Computed values

formula & system & theory & remark & result \\
\hline
gaseous SbEt & name: ethylantimony & ωB97M-V without VV10//ωB97X-D3(BJ) & not checked against measurements & static electronic polarizability (αxx + αyy + αzz)/3 10.7 Å³ \\
clean W(110) surface & reaction HfCp(OMe)3 → C8H13HfO3* + H* (by C-H scission; HfCp(OMe)3 = (cyclopentadienyl)trimethoxohafnium) at a full inhibitor layer of butanethiol (bound by BuSH → C4H9* + S* + ½ H2; 2.7 per nm²), 1.48 nm² surface unit cell & r²SCAN+rVV10 & - & qB(reacting W, TS) from Bader charge analysis 0.34 e; qB(reacting C, TS) from Bader charge analysis 0.41 e; qB(reacting H, TS) from Bader charge analysis -0.20 e \\
dissociative electron capture by TaO(NH2)3 in the gas phase giving TaO(NH2)2 + NH2⁻ & - & r²SCAN-D4//ωB97X-D3(BJ) & not checked against measurements & 0 K thermochemical limit for the reaction 3.77 eV \\
ionizing collision of an electron with a free TaHF3 molecule producing TaF3 + H⁺ + 2e & - & ωB97M-V//ωB97X-D3(BJ) & not checked against measurements & 0 K thermochemical limit for the reaction 16.01 eV \\
elementary step CH3CH(CH3)OH* → CH3C(CH3)OH* + H* on EtCp-covered Ru(0001) (1.9 EtCp nm⁻²) & 1.59 nm² surface supercell & harmonic transition-state theory on optB88-vdW//rev-vdW-DF2 & the same calculation in rev-vdW-DF2 missed its lab check on clean surfaces' barriers; any barrier to entering the layer is left out; may be too fast, as any rise to the separated fragments isn't counted & base-10 logarithm of the reaction probability per incident gas molecule at 300 °C, if not blocked by the layer -5.7 \\
gas-phase dissociation Mo(iPrCp)H2⁺ (rearranged) → MoH2 + iPrCp⁺ (rearranged) & - & ωB97M-V//ωB97X-D3(BJ) & not checked against measurements & energy change on dissociation at 0 K 4.23 eV \\
Si-doped polar orthorhombic (Pca2_1) Hf0.5Zr0.5O2 with Si on 6.25% of the cation sites and uncompensated vacancies on 3.12% of the O sites & zero pressure, one Hf15Zr15Si2O62 SQS & r²SCAN+rVV10 & the polar phase is strongly distorted & cell volume per cation 33.34 Å³; avg. polar displacement of anions vs. ideal fluorite lattice sites 0.207 Å \\
water molecule taken up intact or as two OH groups by amorphous InGaZnO4 formed by cooling at 270 kelvin per picosecond & at a site beside a void where it rests at charge 0 as two hydroxyls, with O bonded to Ga at 2.04 Å, In at 2.15 Å, In at 2.27 Å, and O bonded to Zn at 2.00 Å, In at 2.22 Å, In at 2.35 Å, Fermi level at the conduction band minimum, against water vapour & HISS & a learned potential made the glass; not checked against measurements, and a related check on crystals missed; without dispersion; one site in one model & defect formation energy E^f[X^q] for q = 0 -1.47 eV \\